DFT results

We ran HSE06 on YNb3Al8 (R3m) and found that its average volume per atom is 16.7 Å3/atom.

When Ba$_{4}$N$_{2}$HI (R$\bar{3}$m) is calculated with r2SCAN, the a is 4.116 Å, the lattice constant c is 45.65 Å, the D$_{calc}$ is 5.246 g/cm^3, the mean distance to the closest neighbouring atom is 2.931 Å, the d$_{min}$(I–first shell) is 3.640 Å and the longest I bond length in the first coordination shell is 3.640 Å.

When NiAs-type ScTe (P63/mmc) (+2% uniaxial strain along [1-100]) is calculated with LDA, the minimum optical phonon frequency ω$_{min}$ at the Γ point (imaginary modes negative) is 123.9 cm^-1.

When InGa$_{2}$B$_{2}$Bi$_{5}$ (R3m) is calculated with PET-MAD-S 1.6 (machine-learned potential), the minimum optical phonon frequency ω$_{min}$ at the Γ point (imaginary modes negative) is 26.49 cm^-1.

We ran r2SCAN on Cd$_{2}$BeS$_{2}$Te (I$\bar{4}$m2) (remark: without LO-TO splitting) and found that its maximum zone-center phonon frequency (no LO-TO splitting) is 474 cm^-1.

We ran LDA on V$_{2}$Sn$_{3}$S$_{7}$Se$_{3}$ (P3m1) and found that its computed band gap E$_{g}$ is 0.00 eV.

When Na2CdSnS4 (I-4) is calculated with r2SCAN+D3(BJ)-ATM, the ⟨ε$_{∞}$⟩ is 4.150, the isotropically averaged refractive index n(λ → ∞) is 2.037 and the signed birefringence (n$_{ε}$ − n$_{ω}$) is 0.033.

We ran r2SCAN on HfZrSiGeO$_{8}$ (I$\bar{4}$m2) and found that its average volume per atom is 11.3 Å3/atom.

We ran HSE12s on PtZn3 (P63/mmc) and found that its near-Fermi-level density of states (DOS, window half-width ≈ 0.2 eV) is 0.287 states/eV per atom.

We ran rev-vdW-DF2 on Ta3VC2 (Pm) and found that its near-Fermi-level density of states (DOS, window half-width ≈ 0.2 eV) is 0.329 states/eV per atom.

When LuNi$_{2}$B$_{2}$C (I4/mmm) (+0.5% uniaxial strain along [001]) is calculated with HSE06, the average volume per atom is 10.4 Å3/atom.

When Gd$_{2}$BiO$_{2}$ (I4/mmm) is calculated with BEEF-vdW, the near-Fermi-level density of states (DOS, window half-width ≈ 0.2 eV) is 0.160 states/eV per atom, the spin polarization near the Fermi level is -17.70 % and the highest spin moment of any atom is 6.742 Bohr magnetons.

When PdNiInSn (F-43m) is calculated with mBEEF (remark: doubtful: it includes the strain energy of another functional's geometry), the ΔH$_{f}$ is -0.27 eV/atom.

When Ti$_{2}$AgAl$_{3}$ (P3m1) is calculated with r2SCAN, the a is 2.923 Å, the lattice constant c is 13.52 Å, the D$_{calc}$ is 4.722 g/cm^3 and the mean distance to the closest neighbouring atom is 2.795 Å.

We ran r2SCAN on ScZr4Mg (Cmmm) and found that its ΔH$_{f}$ is 0.04 eV/atom.

We ran r2SCAN+rVV10 on Sn2TaS3Te3 (P3m1) (remark: without LO-TO splitting) and found that its maximum zone-center phonon frequency (no LO-TO splitting) is 331 cm^-1.

We ran PBEsol on ScGe2InSeS4 (Cm) and found that its ΔH$_{f}$ is -0.76 eV/atom.

We ran rVV10 on HfSn$_{4}$Se$_{10}$ (P$\bar{3}$m1) (remark: doubtful: the gap is so narrow that the bands may be inverted) and found that its electron effective mass is 0.37 mₑ.

We ran PBEsol on Ag3Al2GaSe6 (C2) and found that its ΔH$_{f}$ is -0.49 eV/atom.

When Ga$_{4}$PAsSb$_{2}$ (Pmm2) (-1.5% uniaxial strain along [010]) is calculated with vdW-DF3-opt2, the average volume per atom is 25.2 Å3/atom.

When HgSbP (P3m1) is calculated with PBEsol, the Debye temperature derived from elastic moduli is 172.2 K.

We ran N12 on TlGaSe$_{2}$ (Pmn2$_{1}$) and found that its ΔH$_{f}$ is -0.29 eV/atom.

When TaRhPb (F$\bar{4}$3m) is calculated with PBEsol, the compression modulus is 169 GPa.

We ran r2SCAN+SOC on Ta5Ru (Cmmm) and found that its average volume per atom is 17.1 Å3/atom.

When L21 MgNi$_{2}$Sb is calculated with LDA, the near-Fermi-level density of states (DOS, window half-width ≈ 0.2 eV) is 0.406 states/eV per atom and the mean Fermi velocity ⟨v$_{F}$⟩ is 6.398 10⁵ m/s.

When LaAu$_{2}$Zn$_{2}$B (P4/mmm) (on the lattice of LaRh2Zn2B) is calculated with PBEsol, the near-Fermi-level density of states (DOS, window half-width ≈ 0.2 eV) is 0.535 states/eV per atom, the isotropically averaged Drude plasma energy is 4.108 eV, the unscreened plasma energy in the basal plane is 4.689 eV, the intraband plasma frequency ω$_{p}$ (E ∥ c) is 2.581 eV, the ρ × λ (directional average) is 14.62 10⁻¹⁶ Ω m² and the in-plane ρλ product is 11.72 10⁻¹⁶ Ω m².

We ran rev-vdW-DF2 on Y$_{2}$Se$_{3}$ (R$\bar{3}$m) and found that its average volume per atom is 28.2 Å3/atom.

We ran PET-MAD-S 1.6 (machine-learned potential) on SrSi2 (P63mc) and found that its minimum optical phonon frequency ω$_{min}$ at the Γ point (imaginary modes negative) is 72.56 cm^-1.

We ran r2SCANh on B4NP2As (Pm) and found that its computed band gap E$_{g}$ is 0.96 eV.

When AgErTe$_{2}$ (R$\bar{3}$m) is calculated with HSE06, the magnetic moment is 0.75 μB/atom.

We ran PBEsol on V$_{6}$Mo$_{3}$ZnSn$_{2}$ (Immm) and found that its compression modulus is 187 GPa.

When Y$_{2}$Sc$_{2}$CAs$_{2}$ (I4/mmm) is calculated with WC, the near-Fermi-level density of states (DOS, window half-width ≈ 0.2 eV) is 0.862 states/eV per atom.